single S atom interacting with a perfect free-standing monolayer of 1H-MoS2 | rev-vdW-DF2 on r2SCAN+rVV10 geometries (remark: r2SCAN+rVV10 missed the one such barrier measured; bonds of the sheet break open; the guest pulls one of the sheet's atoms from its place; changing places with one of the sheet's atoms may be far easier; partly strain, at r2SCAN+rVV10's lattice constant) | energy of the membrane-crossing transition state relative to the separated atom and sheet 3.16 eV